Computed values

According to r²SCAN+rVV10, LaTiSbS6 [Cmc21] has an average volume per atom of 22.9 Å³/atom. According to r²SCAN, CoRhSi [Pnma] has an average volume per atom of 12.0 Å³/atom. According to r²SCAN, La3RuIn [Pnma] has an average volume per atom of 30.6 Å³/atom. At the r²SCAN level, ZnMo2O5 [P21/c] shows an average volume per atom of 11.2 Å³/atom.